{"compound": "Fr4HfTe4", "space_group": "I-42m", "method": "r2SCAN+rVV10", "in-plane (ab) hole effective mass [m_0]": 3.1, "hole effective mass along c [m_0]": 1.8}
{"compound": "Na2YInO4", "space_group": "P2/m", "method": "DFT-r2SCAN", "hole mass along the b-axis [m_0]": 2.9, "hole eff. mass (5° from a) [m_0]": 4.2, "hole effective mass mh* at 5° from the (001) normal [m_0]": 7.3}
{"compound": "HgCd2Cl6", "space_group": "C2/m", "method": "r2SCAN+rVV10", "hole mass along the b-axis [m_0]": 1.5, "mh* (7° from c) [m_0]": 1.6, "valence-band hole effective mass at an angle of 7° to the reciprocal axis a* [m_0]": 2.3}
{"compound": "YBi3Te6", "space_group": "P2_1/m", "method": "r2SCAN+rVV10", "hole effective mass along c [m_0]": 0.41, "hole mass along the b-axis [m_0]": 0.93, "effective mass of holes normal to the (100) plane [m_0]": 2.4}
{"compound": "Na2MnRh2Se6", "space_group": "C2/m", "method": "DFT-r2SCAN", "hole eff. mass (9° from a) [m_0]": 1.8, "hole mass along the b-axis [m_0]": 5.0, "hole effective mass mh* at 9° from the (001) normal [m_0]": 6.8}
{"compound": "Cs2TlAs", "space_group": "Amm2", "method": "r2SCAN+rVV10", "hole mass along the a-axis [m_0]": 1.8, "hole mass along the b-axis [m_0]": 2.5, "hole effective mass along c [m_0]": 3.2}
{"compound": "Sr2VO(PO4)2", "space_group": "Cc", "method": "r2SCAN+U", "effective mass of holes in the [10−1] direction [m_0]": 2.3}
{"compound": "Sn2P2S6", "space_group": "R-3", "method": "r2SCAN+rVV10", "in-plane (ab) hole effective mass [m_0]": 0.71, "hole effective mass along c [m_0]": 1.1}
{"compound": "Cs2MoO2S2", "space_group": "C2/c", "method": "r2SCAN+rVV10", "hole effective mass along c [m_0]": 1.4, "hole mass along the b-axis [m_0]": 1.5}
{"compound": "AcMg2NbN4", "space_group": "Pmn2_1", "method": "DFT-r2SCAN", "hole mass along the a-axis [m_0]": 0.73, "hole mass along the b-axis [m_0]": 4.0, "hole effective mass along c [m_0]": 13}
{"compound": "ScIn2CrS6", "space_group": "R3", "method": "DFT-r2SCAN", "in-plane (ab) hole effective mass [m_0]": 2.6, "hole effective mass along c [m_0]": 2.2}
{"compound": "C12H12N2O5SZn", "space_group": "P-1", "method": "r2SCAN+rVV10", "hole mass along the a-axis [m_0]": 49}